Relaxed structures from a DFT study of Ni substituting for Si at the coincidence interface of C54 TiSi2(001) with Si-terminated 3C-SiC(111)

They can include metastable forms and reference structures, such as a clean host or a free molecule. Learned potentials proposed many of the starting structures, and made any amorphous part.

A periodic cell (C28NiSi69Ti21), relaxed in r2SCAN with the first 23 atoms held:
119
Lattice="7.1153 4.1324 0 -7.1577 4.1324 0 -0.29 -1.2874 25.1803" pbc="T T T"
Si -1.06 2.913 21.237
Si 0.956 5.28 21.221
Si -0.024 -0.039 21.256
Si 2.013 2.316 21.264
Si -4.133 3.515 21.3
Si 4.022 4.667 21.301
Si -2.12 5.855 21.264
C 3.356 1.147 21.791
C 0.277 1.771 21.862
C -2.76 2.281 21.937
C -5.852 2.922 21.937
C 5.426 3.492 21.93
C 2.333 4.121 21.936
C -0.731 4.649 21.858
Ti -1.344 1.059 23.666
Si -1.376 4.418 23.725
Si 1.046 -0.406 23.824
Si 0.933 2.021 23.757
Si 5.71 2.688 23.832
Si -3.173 2.805 23.844
Si 2.775 3.618 23.831
Ti 0.907 5.341 23.764
Ti 3.352 1.139 23.972
Ti 0.06 4.484 0.629
Si -2.325 2.996 0.746
Ti 4.745 4.501 0.744
Si 0.123 1.747 0.785
Ti -4.612 4.46 0.751
Si 2.478 5.955 0.763
Si 0.004 7.222 0.808
Si 2.391 3.062 0.9
Si -2.272 5.91 0.901
Ti 0.098 0.349 2.933
Si -2.232 1.725 2.925
Si 2.486 1.713 2.937
Si -4.733 3.096 2.931
Si 0.038 3.095 2.879
Si 4.816 3.118 2.935
Ti -2.301 4.445 2.925
Ti 2.445 4.511 2.934
Si 0.106 5.858 2.883
Si -1.133 1.008 5.046
Ti -3.481 2.408 5.045
Ti -1.124 6.527 5.045
Ti 1.263 2.408 5.052
Si -5.838 3.79 5.068
Si -1.072 3.817 5.064
Si 3.663 3.791 5.061
Si -3.522 5.147 5.062
Si 1.216 5.146 5.073
Si 1.261 0.996 7.192
Ti -1.087 2.389 7.177
Ti 3.651 2.406 7.205
Si -3.458 3.795 7.175
Si 1.286 3.812 7.192
Si 6.062 3.796 7.159
Si -1.168 5.145 7.212
Si 3.6 5.15 7.16
Ti 1.249 6.537 7.228
Ti 4.799 4.46 9.243
Si 0.174 1.689 9.344
Si -2.305 3.049 9.256
Ti -4.64 4.484 9.326
Si 2.382 3.083 9.355
Ti 0.072 4.453 9.356
Si 2.511 5.832 9.359
Si -2.29 5.955 9.4
Si -0.064 7.221 9.351
Ni 0.373 0.223 11.227
Si -2.565 1.688 11.313
Si 2.961 1.923 11.376
Si 0.069 2.974 11.434
Ti -2.221 4.399 11.395
Si -4.616 3.141 11.488
Si 0.2 5.876 11.482
Ti 2.35 4.409 11.65
Ti 5.243 3.25 11.762
Si 0.046 0 13.585
Si 2.019 2.317 13.668
Si -1.015 2.948 13.701
Si 4.06 4.75 13.704
Si -2.117 5.766 13.742
Si -4.143 3.496 13.775
Si 0.904 5.345 13.772
C 5.405 3.489 14.221
C 2.329 4.134 14.249
C 0.323 1.744 14.328
C -2.727 2.353 14.36
C -5.84 2.941 14.406
C -0.724 4.679 14.425
C -3.82 5.27 14.402
Si 0.313 1.732 16.226
Si -2.751 2.332 16.246
Si 5.395 3.502 16.177
Si 2.327 4.109 16.2
Si -5.833 2.93 16.264
Si -0.737 4.683 16.281
Si -3.809 5.277 16.267
C -1.393 1.134 16.831
C -4.457 1.733 16.849
C 3.694 2.932 16.824
C 1.661 0.559 16.89
C 0.639 3.506 16.851
C -2.44 4.098 16.884
C -0.416 6.466 16.86
Si -1.398 1.134 18.736
Si -4.449 1.728 18.748
Si 3.695 2.922 18.739
Si 0.631 3.497 18.739
Si -0.417 6.47 18.745
Si 1.668 0.558 18.77
Si -2.444 4.095 18.764
C -1.081 2.905 19.35
C -0.033 -0.031 19.373
C 1.991 2.343 19.364
C -4.135 3.483 19.389
C 4.028 4.678 19.389
C 0.959 5.278 19.356
C -2.097 5.876 19.364

A periodic cell (C28NiSi69Ti21), relaxed in r2SCAN with the first 23 atoms held:
119
Lattice="7.1153 4.1324 0 -7.1577 4.1324 0 -0.29 -1.2874 25.1803" pbc="T T T"
Si -1.06 2.913 21.237
Si 0.956 5.28 21.221
Si -0.024 -0.039 21.256
Si 2.013 2.316 21.264
Si -4.133 3.515 21.3
Si 4.022 4.667 21.301
Si -2.12 5.855 21.264
C 3.356 1.147 21.791
C 0.277 1.771 21.862
C -2.76 2.281 21.937
C -5.852 2.922 21.937
C 5.426 3.492 21.93
C 2.333 4.121 21.936
C -0.731 4.649 21.858
Ti -1.344 1.059 23.666
Si -1.376 4.418 23.725
Si 1.046 -0.406 23.824
Si 0.933 2.021 23.757
Si 5.71 2.688 23.832
Si -3.173 2.805 23.844
Si 2.775 3.618 23.831
Ti 0.907 5.341 23.764
Ti 3.352 1.139 23.972
Ti 0.06 4.501 0.623
Si -2.324 3.01 0.742
Ti -4.61 4.476 0.746
Ti 4.745 4.519 0.736
Si 0.118 1.763 0.776
Si 2.478 5.97 0.757
Si 0.005 7.241 0.798
Si 2.39 3.08 0.894
Si -2.273 5.929 0.894
Ti 0.081 0.37 2.916
Si -2.251 1.748 2.915
Si 2.467 1.736 2.926
Si -4.752 3.117 2.921
Si 0.019 3.121 2.863
Si 4.797 3.146 2.923
Ti -2.324 4.471 2.911
Ti 2.424 4.536 2.925
Si 0.085 5.883 2.87
Si -1.144 1.037 5.021
Ti 1.246 2.443 5.028
Ti -3.492 2.46 5.036
Si 3.641 3.83 5.043
Si -1.084 3.869 5.027
Ti -1.142 6.575 5.03
Si -5.844 3.832 5.058
Si -3.548 5.183 5.057
Si 1.203 5.205 5.059
Ti -1.13 2.447 7.111
Si 1.258 3.849 7.137
Si 3.593 5.202 7.137
Si 1.21 1.029 7.18
Ti 3.622 2.459 7.191
Si -3.496 3.848 7.197
Si 6.053 3.853 7.157
Si -1.228 5.196 7.183
Ti 1.199 6.588 7.247
Si 0.151 1.978 9.229
Ti 4.78 4.488 9.223
Si -2.234 3.077 9.271
Si 2.355 3.143 9.344
Ti 0.075 4.546 9.271
Si 2.465 5.839 9.31
Ti -4.718 4.515 9.395
Si -2.341 5.961 9.359
Si -0.103 7.228 9.44
Si 0.367 0.621 11.183
Si -2.339 1.681 11.341
Si 2.929 2.024 11.391
Ni -0.453 2.963 11.413
Ti -2.382 4.458 11.4
Si -4.411 2.948 11.464
Ti 2.447 4.494 11.581
Si 0.061 5.427 11.582
Ti 5.377 3.156 11.699
Si 0.034 -0.065 13.69
Si 2.035 2.282 13.67
Si -1.005 2.923 13.671
Si 4.081 4.713 13.71
Si -4.113 3.469 13.769
Si 0.931 5.305 13.788
Si -2.093 5.742 13.752
C 0.334 1.706 14.321
C 5.417 3.458 14.254
C 2.345 4.094 14.26
C -2.712 2.32 14.373
C -5.811 2.907 14.405
C -0.71 4.649 14.448
C -3.801 5.246 14.408
Si 0.323 1.71 16.227
Si -2.739 2.312 16.247
Si 5.407 3.479 16.203
Si 2.343 4.086 16.209
Si -5.815 2.908 16.275
Si -0.726 4.661 16.291
Si -3.793 5.255 16.272
C -1.381 1.115 16.838
C 3.706 2.911 16.836
C 1.673 0.54 16.892
C -4.444 1.712 16.856
C 0.652 3.484 16.853
C -2.43 4.078 16.891
C -0.399 6.447 16.87
Si -1.39 1.123 18.741
Si 3.702 2.909 18.747
Si 0.638 3.484 18.742
Si 1.675 0.546 18.773
Si -4.441 1.716 18.753
Si -2.438 4.083 18.768
Si -0.407 6.458 18.752
C -0.026 -0.04 19.375
C 1.996 2.332 19.367
C -1.075 2.895 19.352
C -4.13 3.472 19.392
C 4.035 4.668 19.392
C 0.965 5.266 19.358
C -2.09 5.865 19.366

A periodic cell (C28NiSi69Ti21), relaxed in r2SCAN with the first 23 atoms held:
119
Lattice="7.1153 4.1324 0 -7.1577 4.1324 0 -0.29 -1.2874 25.1803" pbc="T T T"
Si -1.06 2.913 21.237
Si 0.956 5.28 21.221
Si -0.024 -0.039 21.256
Si 2.013 2.316 21.264
Si -4.133 3.515 21.3
Si 4.022 4.667 21.301
Si -2.12 5.855 21.264
C 3.356 1.147 21.791
C 0.277 1.771 21.862
C -2.76 2.281 21.937
C -5.852 2.922 21.937
C 5.426 3.492 21.93
C 2.333 4.121 21.936
C -0.731 4.649 21.858
Ti -1.344 1.059 23.666
Si -1.376 4.418 23.725
Si 1.046 -0.406 23.824
Si 0.933 2.021 23.757
Si 5.71 2.688 23.832
Si -3.173 2.805 23.844
Si 2.775 3.618 23.831
Ti 0.907 5.341 23.764
Ti 3.352 1.139 23.972
Ti 0.043 4.485 0.622
Si -2.341 2.995 0.741
Ti -4.623 4.462 0.747
Ti 4.73 4.504 0.737
Si 0.105 1.75 0.78
Si 2.461 5.954 0.76
Si -0.012 7.227 0.801
Si 2.374 3.068 0.892
Si -2.284 5.917 0.898
Ti 0.045 0.354 2.924
Si -2.286 1.731 2.919
Si 2.433 1.719 2.928
Si -4.782 3.101 2.921
Si -0.019 3.103 2.861
Si 4.759 3.13 2.929
Ti -2.356 4.454 2.914
Ti 2.387 4.518 2.928
Si 0.054 5.866 2.877
Si -1.19 1.022 5.031
Ti -3.54 2.42 5.04
Ti 1.202 2.435 5.026
Si -1.125 3.834 5.041
Si -3.587 5.162 5.048
Ti -1.188 6.537 5.035
Si -5.897 3.786 5.055
Si 3.602 3.818 5.06
Si 1.144 5.165 5.077
Si 1.166 1.02 7.114
Ti -1.198 2.415 7.144
Si 5.954 3.817 7.143
Ti 3.56 2.425 7.2
Si -3.561 3.803 7.164
Si 1.206 3.826 7.196
Si -1.256 5.153 7.203
Si 3.476 5.169 7.172
Ti 1.156 6.559 7.276
Si 0.1 1.764 9.193
Si -2.444 3.056 9.248
Ti -4.809 4.497 9.247
Ti 4.679 4.451 9.234
Si 2.298 3.046 9.396
Ti -0.034 4.429 9.365
Si -2.406 5.909 9.373
Si -0.198 7.273 9.371
Si 2.364 5.921 9.544
Si 0.539 0.409 11.263
Si -2.782 1.717 11.278
Si 3.004 1.781 11.376
Si 0.039 2.948 11.421
Ti -2.156 4.37 11.401
Ni -4.496 3.324 11.486
Si 0.337 5.818 11.511
Ti 5.383 3.176 11.687
Ti 2.333 4.263 11.713
Si 0.056 -0.057 13.693
Si 2.072 2.284 13.704
Si -0.99 2.936 13.723
Si -4.079 3.498 13.697
Si 4.102 4.735 13.701
Si -2.076 5.75 13.738
Si 0.948 5.317 13.78
C 5.434 3.473 14.244
C 0.356 1.716 14.327
C 2.373 4.106 14.257
C -2.693 2.336 14.368
C -5.779 2.917 14.395
C -0.68 4.666 14.437
C -3.769 5.256 14.421
Si 0.34 1.717 16.236
Si -2.721 2.321 16.246
Si 5.42 3.488 16.199
Si 2.361 4.091 16.206
Si -5.791 2.916 16.264
Si -0.706 4.674 16.288
Si -3.772 5.264 16.273
C -1.366 1.122 16.839
C 3.722 2.92 16.839
C 1.691 0.546 16.89
C -4.426 1.718 16.851
C 0.668 3.492 16.852
C -2.409 4.086 16.89
C -0.382 6.457 16.863
Si -1.381 1.127 18.742
Si 3.711 2.915 18.747
Si 0.648 3.489 18.742
Si -0.398 6.463 18.748
Si 1.685 0.55 18.772
Si -4.431 1.72 18.751
Si -2.426 4.088 18.767
C -0.017 -0.037 19.374
C 2.005 2.336 19.366
C -1.066 2.899 19.352
C -4.121 3.476 19.39
C 4.043 4.672 19.392
C 0.974 5.271 19.356
C -2.081 5.87 19.365

A periodic cell (C28NiSi69Ti21), relaxed in r2SCAN with the first 23 atoms held:
119
Lattice="7.1153 4.1324 0 -7.1577 4.1324 0 -0.29 -1.2874 25.1803" pbc="T T T"
Si -1.06 2.913 21.237
Si 0.956 5.28 21.221
Si -0.024 -0.039 21.256
Si 2.013 2.316 21.264
Si -4.133 3.515 21.3
Si 4.022 4.667 21.301
Si -2.12 5.855 21.264
C 3.356 1.147 21.791
C 0.277 1.771 21.862
C -2.76 2.281 21.937
C -5.852 2.922 21.937
C 5.426 3.492 21.93
C 2.333 4.121 21.936
C -0.731 4.649 21.858
Ti -1.344 1.059 23.666
Si -1.376 4.418 23.725
Si 1.046 -0.406 23.824
Si 0.933 2.021 23.757
Si 5.71 2.688 23.832
Si -3.173 2.805 23.844
Si 2.775 3.618 23.831
Ti 0.907 5.341 23.764
Ti 3.352 1.139 23.972
Ti 0.053 4.484 0.625
Si -2.332 2.992 0.744
Ti -4.618 4.46 0.746
Ti 4.738 4.501 0.742
Si 0.113 1.746 0.779
Si 2.47 5.955 0.761
Si -0.001 7.224 0.804
Si 2.385 3.06 0.893
Si -2.277 5.911 0.898
Ti 0.07 0.351 2.925
Si -2.251 1.721 2.932
Si 2.462 1.713 2.927
Si -4.754 3.095 2.919
Si 0.011 3.095 2.862
Si 4.792 3.117 2.933
Ti -2.33 4.448 2.917
Ti 2.424 4.509 2.923
Si 0.078 5.857 2.879
Ti -3.516 2.414 5.041
Ti 1.236 2.409 5.03
Si -5.874 3.784 5.045
Si -1.105 3.813 5.037
Si 1.197 5.141 5.047
Ti -1.148 6.534 5.048
Si -1.166 0.972 5.063
Si 3.642 3.802 5.065
Si -3.546 5.162 5.061
Si 1.274 0.978 7.136
Ti -1.145 2.394 7.132
Si 3.532 5.165 7.149
Ti 3.622 2.417 7.219
Si -3.522 3.804 7.191
Si 1.229 3.807 7.164
Si -1.211 5.128 7.177
Ti 1.179 6.525 7.19
Si 6.067 3.753 7.279
Si 0.072 1.488 9.127
Si -2.404 2.972 9.235
Si 2.256 3.037 9.338
Ti -0.024 4.326 9.31
Ti 4.606 4.423 9.261
Ti -4.656 4.483 9.399
Si -2.085 6.002 9.384
Si 2.155 5.914 9.457
Ni -0.133 7.322 9.541
Si 0.545 0.411 11.285
Si 3.223 2.026 11.289
Si -2.478 1.606 11.373
Si 0.094 2.883 11.393
Ti -2.143 4.317 11.361
Si 0.153 5.776 11.394
Si -4.404 3.049 11.527
Ti 2.355 4.394 11.646
Ti 5.404 3.303 11.832
Si 2.045 2.343 13.644
Si 0.052 -0.023 13.722
Si -1.015 2.955 13.701
Si 4.088 4.762 13.707
Si 0.928 5.34 13.738
Si -2.099 5.761 13.734
Si -4.125 3.502 13.79
C 0.34 1.75 14.324
C 5.418 3.485 14.25
C 2.355 4.141 14.257
C -2.714 2.359 14.382
C -5.814 2.927 14.423
C -0.699 4.685 14.42
C -3.806 5.282 14.387
Si 0.327 1.738 16.23
Si 5.406 3.499 16.197
Si 2.344 4.112 16.199
Si -2.737 2.334 16.257
Si -5.816 2.921 16.281
Si -0.721 4.688 16.277
Si -3.796 5.283 16.259
C -1.378 1.135 16.837
C 3.705 2.933 16.831
C 0.654 3.509 16.849
C 1.674 0.56 16.886
C -4.442 1.731 16.861
C -2.427 4.104 16.88
C -0.402 6.466 16.869
Si -1.389 1.135 18.741
Si 3.701 2.921 18.744
Si 0.639 3.498 18.74
Si 1.677 0.558 18.77
Si -4.44 1.727 18.755
Si -2.436 4.098 18.763
Si -0.409 6.469 18.751
C -1.075 2.907 19.349
C -0.025 -0.03 19.373
C 1.996 2.343 19.364
C -4.128 3.484 19.389
C 4.036 4.677 19.391
C 0.966 5.277 19.358
C -2.091 5.876 19.366

A periodic cell (C28NiSi69Ti21), relaxed in r2SCAN with the first 23 atoms held:
119
Lattice="7.1153 4.1324 0 -7.1577 4.1324 0 -0.29 -1.2874 25.1803" pbc="T T T"
Si -1.06 2.913 21.237
Si 0.956 5.28 21.221
Si -0.024 -0.039 21.256
Si 2.013 2.316 21.264
Si -4.133 3.515 21.3
Si 4.022 4.667 21.301
Si -2.12 5.855 21.264
C 3.356 1.147 21.791
C 0.277 1.771 21.862
C -2.76 2.281 21.937
C -5.852 2.922 21.937
C 5.426 3.492 21.93
C 2.333 4.121 21.936
C -0.731 4.649 21.858
Ti -1.344 1.059 23.666
Si -1.376 4.418 23.725
Si 1.046 -0.406 23.824
Si 0.933 2.021 23.757
Si 5.71 2.688 23.832
Si -3.173 2.805 23.844
Si 2.775 3.618 23.831
Ti 0.907 5.341 23.764
Ti 3.352 1.139 23.972
Ti 0.047 4.476 0.629
Si -2.337 2.99 0.745
Ti 4.733 4.495 0.742
Si 0.109 1.738 0.79
Ti -4.625 4.455 0.756
Si 2.466 5.952 0.766
Si -0.009 7.218 0.805
Si 2.378 3.055 0.901
Si -2.284 5.906 0.9
Ti 0.067 0.337 2.937
Si -2.273 1.719 2.923
Si 2.449 1.71 2.946
Si -4.779 3.092 2.943
Si 0.011 3.088 2.879
Si 4.779 3.113 2.93
Ti -2.341 4.442 2.923
Ti 2.41 4.506 2.934
Si 0.075 5.853 2.881
Si -1.178 0.991 5.029
Si -1.117 3.806 5.037
Ti -1.168 6.517 5.036
Ti -3.522 2.398 5.05
Ti 1.214 2.384 5.071
Si -5.867 3.807 5.111
Si 3.613 3.769 5.06
Si -3.581 5.124 5.082
Si 1.178 5.143 5.071
Ti -1.141 2.385 7.125
Si 5.975 3.808 7.15
Si 3.541 5.137 7.145
Ti 3.592 2.384 7.219
Si -3.499 3.764 7.222
Si 1.215 3.793 7.18
Si -1.229 5.118 7.168
Si 1.142 1.024 7.341
Ti 1.16 6.526 7.256
Ti 4.611 4.35 9.239
Si -2.217 2.878 9.28
Si 2.096 2.913 9.339
Ti 0.013 4.495 9.311
Si 2.432 5.789 9.329
Si -2.277 5.867 9.345
Si -0.15 7.394 9.349
Ti -4.634 4.414 9.423
Ni 0.049 1.625 9.511
Si 0.707 0.397 11.345
Si 3.22 2.041 11.283
Si -2.437 1.563 11.369
Si 0.123 3.033 11.394
Ti -2.193 4.304 11.371
Si -4.426 2.957 11.508
Si 0.206 5.715 11.504
Ti 2.388 4.391 11.623
Ti 5.445 3.249 11.707
Si 2.044 2.329 13.621
Si 0.078 -0.004 13.696
Si -1.001 2.95 13.694
Si 4.114 4.747 13.681
Si -2.077 5.768 13.712
Si -4.102 3.494 13.766
Si 0.941 5.334 13.771
C 5.447 3.484 14.229
C 2.371 4.131 14.239
C 0.349 1.755 14.33
C -2.699 2.347 14.37
C -5.799 2.933 14.411
C -0.693 4.678 14.424
C -3.791 5.279 14.366
Si 0.333 1.74 16.231
Si -2.729 2.33 16.247
Si 5.42 3.499 16.187
Si 2.354 4.107 16.191
Si -3.787 5.281 16.245
Si -5.806 2.925 16.274
Si -0.716 4.685 16.278
C -1.371 1.133 16.834
C 3.716 2.93 16.819
C 0.662 3.51 16.848
C 1.683 0.561 16.881
C -4.435 1.729 16.851
C -2.423 4.101 16.875
C -0.393 6.465 16.864
Si -1.385 1.134 18.738
Si 3.707 2.92 18.738
Si 0.644 3.498 18.739
Si -0.404 6.469 18.748
Si 1.682 0.558 18.767
Si -4.436 1.727 18.75
Si -2.434 4.097 18.76
C -1.071 2.906 19.347
C -0.021 -0.03 19.371
C 2.001 2.343 19.361
C -4.125 3.483 19.386
C 4.039 4.677 19.388
C 0.969 5.277 19.356
C -2.087 5.876 19.362

A periodic cell (C28NiSi69Ti21), relaxed in r2SCAN with the first 23 atoms held:
119
Lattice="7.1153 4.1324 0 -7.1577 4.1324 0 -0.29 -1.2874 25.1803" pbc="T T T"
Si -1.06 2.913 21.237
Si 0.956 5.28 21.221
Si -0.024 -0.039 21.256
Si 2.013 2.316 21.264
Si -4.133 3.515 21.3
Si 4.022 4.667 21.301
Si -2.12 5.855 21.264
C 3.356 1.147 21.791
C 0.277 1.771 21.862
C -2.76 2.281 21.937
C -5.852 2.922 21.937
C 5.426 3.492 21.93
C 2.333 4.121 21.936
C -0.731 4.649 21.858
Ti -1.344 1.059 23.666
Si -1.376 4.418 23.725
Si 1.046 -0.406 23.824
Si 0.933 2.021 23.757
Si 5.71 2.688 23.832
Si -3.173 2.805 23.844
Si 2.775 3.618 23.831
Ti 0.907 5.341 23.764
Ti 3.352 1.139 23.972
Ti 0.033 4.476 0.626
Si -2.351 2.988 0.744
Ti 4.723 4.498 0.745
Si 0.098 1.742 0.786
Ti -4.634 4.455 0.753
Si 2.452 5.945 0.766
Si -0.019 7.222 0.804
Si 2.366 3.058 0.896
Si -2.295 5.909 0.903
Ti 0.024 0.346 2.933
Si -2.309 1.725 2.938
Si 2.417 1.71 2.934
Si -4.801 3.086 2.928
Si -0.042 3.092 2.867
Si 4.743 3.116 2.936
Ti -2.378 4.445 2.922
Ti 2.369 4.506 2.934
Si 0.031 5.857 2.883
Si -1.215 1.002 5.047
Ti 1.176 2.402 5.029
Si -1.156 3.821 5.049
Ti -3.57 2.414 5.069
Si -5.915 3.781 5.062
Si 3.57 3.788 5.061
Si -3.616 5.133 5.073
Si 1.122 5.145 5.068
Ti -1.211 6.528 5.051
Si 1.136 0.977 7.152
Ti -1.256 2.407 7.152
Ti 3.531 2.413 7.209
Si -3.603 3.801 7.244
Si 1.162 3.78 7.162
Si 5.934 3.799 7.188
Si -1.32 5.14 7.2
Si 3.49 5.134 7.165
Ti 1.098 6.531 7.25
Si 0.072 1.852 9.145
Ti -0.039 4.457 9.315
Ti 4.689 4.458 9.29
Si 2.337 5.752 9.315
Si -2.409 2.999 9.381
Si 2.281 3.068 9.367
Ti -4.863 4.46 9.426
Si -2.452 5.904 9.377
Si -0.19 7.182 9.418
Si 0.204 0.556 11.198
Si 2.908 1.933 11.398
Si -4.112 2.679 11.361
Si -0.162 3.032 11.4
Ni -2.069 1.553 11.509
Ti -2.37 4.425 11.451
Si 0.12 5.606 11.538
Ti 2.318 4.36 11.65
Ti 5.356 3.053 11.66
Si 4.152 4.753 13.618
Si 0.056 -0.049 13.666
Si 2.073 2.303 13.689
Si -1.006 2.929 13.727
Si -4.025 3.509 13.727
Si 0.968 5.313 13.77
Si -2.071 5.756 13.764
C 5.448 3.473 14.249
C 2.399 4.12 14.23
C 0.36 1.726 14.316
C -5.754 2.933 14.34
C -2.69 2.332 14.39
C -0.673 4.664 14.437
C -3.771 5.271 14.43
Si 0.347 1.723 16.226
Si -5.779 2.924 16.238
Si 5.428 3.493 16.191
Si 2.377 4.101 16.186
Si -2.716 2.321 16.256
Si -0.696 4.674 16.286
Si -3.769 5.27 16.281
C -1.356 1.125 16.84
C -4.424 1.724 16.846
C 3.73 2.926 16.835
C 0.682 3.497 16.844
C -0.367 6.462 16.849
C 1.694 0.548 16.884
C -2.402 4.09 16.891
Si -1.375 1.129 18.74
Si -4.43 1.724 18.747
Si 3.716 2.919 18.744
Si 0.655 3.491 18.737
Si -0.389 6.466 18.741
Si 1.688 0.55 18.769
Si -2.421 4.091 18.767
C -0.013 -0.035 19.374
C 2.009 2.336 19.364
C -1.06 2.901 19.351
C -4.117 3.478 19.389
C 4.046 4.676 19.39
C 0.978 5.272 19.355
C -2.075 5.874 19.362

A slab (C28NiSi69Ti21, net moment 1 μB), relaxed in r2SCAN with the first 23 atoms held:
119
Lattice="7.1153 4.1324 0 -7.1577 4.1324 0 0 0 36.32" pbc="T T F"
Si 2.013 2.316 14.02
Si -1.06 2.913 13.993
Si 0.956 5.28 13.977
Si -2.12 5.855 14.02
Si -0.066 8.226 14.012
Si -4.133 3.515 14.056
Si 4.022 4.667 14.057
C -3.802 5.279 14.547
C 0.277 1.771 14.618
C -0.731 4.649 14.614
C -2.76 2.281 14.693
C 5.426 3.492 14.686
C 2.333 4.121 14.692
C 1.263 7.054 14.693
Ti -1.344 1.059 16.422
Si 0.933 2.021 16.514
Si -1.376 4.418 16.481
Ti 0.907 5.341 16.52
Si -3.173 2.805 16.6
Si 2.775 3.618 16.587
Si -6.112 3.726 16.58
Si -1.448 6.82 16.588
Ti -3.806 5.271 16.728
Si 2.005 2.318 6.502
Si -1.057 2.916 6.504
Si -4.112 3.499 6.5
Si 4.035 4.677 6.502
Si 0.969 5.273 6.504
Si -2.089 5.854 6.5
Si -0.063 8.226 6.503
C 0.304 1.733 7.103
C -2.753 2.316 7.102
C 5.397 3.494 7.097
C 2.332 4.092 7.099
C -0.728 4.682 7.11
C -3.79 5.271 7.101
C 1.301 7.046 7.101
Si 0.304 1.729 9.001
Si -2.756 2.318 8.999
Si 5.394 3.498 8.995
Si 2.331 4.09 8.997
Si -0.733 4.682 9.002
Si -3.792 5.273 8.999
Si 1.302 7.044 9
C -1.395 1.134 9.616
C 3.695 2.912 9.617
C 0.629 3.503 9.614
C -2.433 4.091 9.619
C -5.487 4.682 9.621
C 2.664 5.857 9.62
C -0.396 6.454 9.614
Si -1.398 1.134 11.506
Si 3.695 2.909 11.511
Si 0.625 3.494 11.5
Si -2.439 4.093 11.512
Si -5.484 4.684 11.516
Si 2.671 5.859 11.511
Si -0.405 6.46 11.501
C 1.986 2.336 12.121
C -1.083 2.905 12.113
C -4.131 3.482 12.143
C 0.964 5.272 12.117
C -2.089 5.87 12.121
C -0.07 8.229 12.126
C 4.029 4.672 12.152
Ti -0.23 3.203 18.558
Si -0.166 0.469 18.715
Si -2.61 1.714 18.678
Ti -4.901 3.179 18.685
Ti 4.454 3.219 18.678
Si 2.183 4.674 18.693
Si -0.289 5.938 18.737
Si 2.1 1.778 18.829
Si -2.562 4.63 18.831
Si -0.264 1.814 20.805
Ti -2.602 3.167 20.849
Si -0.194 4.58 20.81
Ti 2.148 3.231 20.855
Si -4.974 4.567 20.867
Si 4.579 4.583 20.857
Si 2.089 5.946 20.856
Si -2.634 5.968 20.867
Ti -0.244 7.335 20.852
Ti 0.966 1.142 22.976
Si -1.365 2.545 22.979
Si 3.362 2.517 22.976
Si -3.822 3.867 22.986
Si 0.917 3.861 22.984
Si 5.691 3.872 22.96
Ti -1.42 5.252 22.978
Ti 3.333 5.268 22.98
Si 0.977 6.656 22.97
Ti -1.432 1.13 25.078
Si -3.743 2.539 25.126
Si 0.969 2.547 25.142
Si -6.183 3.853 25.094
Si 3.299 3.856 25.08
Ti -3.788 5.265 25.111
Ti 0.954 5.271 25.1
Si -1.419 6.671 25.079
Si -1.444 3.861 25.17
Si -0.101 0.604 27.111
Si 2.14 1.803 27.24
Ti 4.489 3.123 27.23
Si 2.197 4.6 27.219
Si -0.351 5.95 27.174
Si -2.607 1.71 27.263
Ti -4.996 3.2 27.314
Si -2.615 4.539 27.3
Ti -0.195 3.286 27.411
Ni -0.236 7.525 28.852
Si -4.324 4.862 29.309
Si 0.958 5.525 29.279
Si 0.149 1.498 29.398
Ti -2.594 2.924 29.393
Ti 2.313 3.244 29.353
Ti -1.731 5.65 29.404
Si 4.882 4.397 29.483
Si -0.234 3.669 30.192
